Ge4Sn4Se3STe4 (space group Pm) by HSE06 → calculated band gap 0.4 eV
Pd4Cu5 (space group Immm) by LDA (remark: doubtful: it includes the strain energy of another functional's geometry) → formation energy -0.1 eV/atom
NbHfLaN3 (space group P21/m), neutral V_{Nb} defect, 24-atom supercell by HSE06 → density of states within about 0.4 eV of the Fermi level 0.168 states/eV per atom
CsAg2Cl3 (space group Cmcm) by r2SCAN (remark: doubtful) → hole mass (harmonic mean over directions) 2.077 m_e
InAu2Th, (110) thin film, ~12 Å thick, outermost Au replaced by Hg by PBEsol → work function 4.0 eV
2H-WS2 (space group P63/mmc), Cd_{W} defect, 1 out of 8 by r2SCAN+D3(BJ) (remark: doubtful: the moment doesn't fit the electron count, so bands are partly filled on this k-mesh) → net spin moment of the cell 0.837 μB, largest spin moment on one atom 0.095 μB
CuPN2 (space group I-42d), In_{P} defect, 1 out of 8 by r2SCAN (remark: doubtful) → substitution energy 3.1 eV
NbTaSi3C5 (space group P3m1), neutral Ta_{Nb} defect, 40-atom supercell by r2SCAN+rVV10 → density of states within about 0.4 eV of the Fermi level 0.299 states/eV per atom
PdCa2H4 (space group I4/mmm), (100) surface plane, 3.5 Å slab by vdW-DF-cx → ionization potential 4.3 eV
In4PAsSb2 (space group P3m1), (11-20) surface plane, 8.8 Å slab by HISS+SOC → electron affinity 3.7 eV
TaPdF6 (space group C2/m), atomically thin sheet, 1 layer thick by r2SCAN → density of states within about 0.2 eV of the Fermi level 0.606 states/eV per atom
TlFe2Se2 (space group I4/mmm), (100) surface plane, 5.4 Å slab by r2SCAN → calculated band gap 0.0 eV